C2 Ge3 Si1 Sn2 (Pm, No. 6) by HSE (remark: doubtful: it includes the strain energy of another functional's geometry) => energy of mixing from Ge5SiC2 and Sn5SiC2 in the Pm structure 11.40 meV/atom
C2 Ge2 Si1 Sn3 (Pm, No. 6) by GGA-PBEsol (remark: doubtful: the cell and its end members may not have kept one structure) => energy of mixing from Ge5SiC2 and Sn5SiC2 in the Pm structure 54.64 meV/atom